Computed values

When a neutral V-on-Nb antisite (next to 4 Mo and 4 Nb) in Nb2VMo (F-43m) (32-atom cell, from the pure elements) is calculated with PBEsol, the defect formation enthalpy ΔH_f is 0.02 eV.
We ran PBEsol on a Va(Ge)^× center in RuNiGe4 (Fmmm, no. 69) (24-atom cell, chemical potentials of the pure elements) and found that its defect formation enthalpy ΔH_f is 1.50 eV.
We ran BEEF-vdW on a Rh(In)^× center in Zr2Rh2In (P4/mbm, no. 127) (30-atom cell, chemical potentials of the pure elements) (remark: doubtful: it includes the strain energy of another functional's geometry) and found that its defect formation enthalpy ΔH_f is -0.04 eV.
When a Va(As)^× center in Hf2AsP (P63/mmc, no. 194) (32-atom cell, chemical potentials of the pure elements) is calculated with r2SCAN, the defect formation enthalpy ΔH_f is 4.07 eV.